| crystal | symmetry | case | functional | remark | result |
|---|---|---|---|---|---|
| zinc blende Si0.5Ge0.5 | F-43m, no. 216 | vacancy on the Si sublattice (VSi), an ordered alloy, charge +1, spin 1/2, about C3v symmetry, nucleus: Si with 4 Ge at 2.40 to 2.41 Å, 2.41 Å from the atom with the most spin, mean of 3 alike | HSE06 hybrid DFT | sensitive to the k-mesh; the isotropic part lacks core polarization | ²⁹Si isotropic hf coupling (Axx + Ayy + Azz)/3 -9.16 MHz; ²⁹Si dipolar hyperfine coupling T (A∥ = a_iso + 2T) -4.30 MHz |
| gas-phase dissociative electron attachment e⁻ + Si(NMe2)(OH) → Si(OH) + NMe2⁻ | - | - | B2GP-PLYP-D3(BJ)//ωB97X-D3(BJ) | not checked against measurements | thermochemical reaction threshold ΔE(0 K) 3.55 eV |